At the MACE-MPA-0 (machine-learned potential) level, hexagonal Hf3Sb2S3 (P-62m) shows a formation energy per atom of -0.97 eV per atom.
At the DFT-PBEsol level, tetragonal TaSiAs (P4/nmm) shows a formation energy per atom of -0.59 eV per atom.
According to DFT-PBE, trigonal Al3As2Sb (P3m1) has a formation energy per atom of -0.34 eV per atom.
According to SevenNet-0+D3(BJ) (machine-learned potential), ZnSnO3 (C2/m) has a formation energy per atom of -1.60 eV per atom.
At the DFT-PBE level, rhombohedral Ni2HfTiO6 (nickel hafnium titanium oxide) (R3) shows a formation energy per atom of -2.14 eV per atom.
At the revPBE level, orthorhombic Hf3CN2 (Immm) (remark: doubtful: it includes the strain energy of another functional's geometry) shows a formation energy per atom of -1.43 eV per atom.
According to DFT-PBEsol, cubic BaSrSnPbO6 (F-43m) has a formation energy per atom of -2.00 eV per atom.
According to PET-MAD-S 1.6 (machine-learned potential), rhombohedral GaAl4As4Sb (R3m) has a formation energy per atom of -0.48 eV per atom.
At the r2SCAN+D3(BJ)-ATM level, orthorhombic Cd5SSe4 (Imm2) (remark: doubtful: it includes the strain energy of another functional's geometry) shows a formation energy per atom of -0.76 eV per atom.
At the DFT-PBE level, rhombohedral Al2CTe (R3m) shows a formation energy per atom of 0.03 eV per atom.
At the DFT-PBE level, orthorhombic GeSeS (I2_12_12_1) (remark: doubtful: it includes the strain energy of another functional's geometry) shows a formation energy per atom of -0.28 eV per atom.
At the PBE+D3(BJ) level, trigonal Pt2STe3 (P3m1) shows a formation energy per atom of -0.38 eV per atom.
According to PBE+D3(BJ), beta-GaS has a formation energy per atom of -0.73 eV per atom. When GaS (P63/mmc) is measured, the formation enthalpy is -194.1 kJ/mol (298 K).
According to r2SCAN+rVV10, TiMo3S8 (P-6m2) has a formation energy per atom of -1.14 eV per atom.
According to SevenNet-l3i5 (machine-learned potential), triclinic Mg4SnSiGe2O12 (P1) has a formation energy per atom of -2.08 eV per atom.
At the AM05 level, osbornite (TiN) (remark: doubtful: it includes the strain energy of another functional's geometry) shows a formation energy per atom of -2.05 eV per atom. Measurements on TiN (Fm-3m) find a formation enthalpy of -334 kJ/mol, or -1.73 eV/atom.
At the PET-OMAD-S (machine-learned potential) level, Mg2SSe (P3m1) shows a formation energy per atom of -1.31 eV per atom.
At the DFT-PBE level, trigonal SnGe2Se3 (P3m1) (remark: doubtful: it includes the strain energy of another functional's geometry) shows a formation energy per atom of -0.28 eV per atom.
At the LAK level, a sheet of SnPt2S2Te3Se shows a formation energy per atom of -0.34 eV per atom.
At the DFT-r2SCAN level, WMo6C7 (P-6m2) shows a formation energy per atom of -0.21 eV per atom.
According to PBE+D3(BJ), a 2D form of trigonal In2SeS (P-3m1) (1 ML) has a formation energy per atom of -0.47 eV per atom.
According to DFT-PBEsol, trigonal intermetallic RuIr (P-3m1) has a formation energy per atom of -0.02 eV per atom.
At the DFT-PBE level, orthorhombic Be2ZnCdSe3Te (Pmm2) shows a formation energy per atom of -0.57 eV per atom.
At the rSCAN level, Te5Se (P2) (remark: doubtful: it includes the strain energy of another functional's geometry) shows a formation energy per atom of 0.00 eV per atom.
At the DFT-PBEsol level, trigonal Ta3NbV2N6 (tantalum niobium vanadium nitride) (P321) shows a formation energy per atom of -1.28 eV per atom.
At the DFT-PBEsol level, monoclinic Sc3In2AlN6 (scandium indium aluminum nitride) (C2/m) shows a formation energy per atom of -1.15 eV per atom.
At the DFT-PBE level, C54 TiSi2 (Fddd) shows a formation energy per atom of -0.55 eV per atom. In the lab, it shows a formation enthalpy of -42.9 kcal/mol (orthorhombic).
At the DFT-PBE level, PdSe2 (Pa-3) (remark: doubtful: it includes the strain energy of another functional's geometry) shows a formation energy per atom of -0.24 eV per atom.
At the r2SCAN+D3(BJ) level, BiSb5Se2Te7 (Cm) shows a formation energy per atom of -0.18 eV per atom.
At the DFT-PBE level, monoclinic LiBaB3S6 (Cc) shows a formation energy per atom of -0.94 eV per atom.
At the SevenNet-0 (machine-learned potential) level, hexagonal HfWN2 (hafnium tungsten nitride) (P-6) shows a formation energy per atom of -0.79 eV per atom.
At the MACE-MPA-0 (machine-learned potential) level, monoclinic Ni3Sn2Sb2 (nickel tin antimonide) (C2/m) shows a formation energy per atom of -0.20 eV per atom.